Within HSE06, a boron antisite on the nitrogen site in hexagonal BN (at the measured lattice, charge -1, spin 1/2, about C3v symmetry, nucleus: B with 3 B at 1.57 Å, part of the defect and with the most spin) (remark: in a test radical the isotropic part was over 25% off the all-electron value) is found to have a principal ¹¹B hyperfine value (smallest in size) of 1.33 MHz, a principal ¹¹B hyperfine value (middle in size) of 1.33 MHz, a principal ¹¹B hyperfine value (largest in size) of 74.4 MHz and a core-polarization part of the isotropic ¹¹B hyperfine coupling of -29.1 MHz.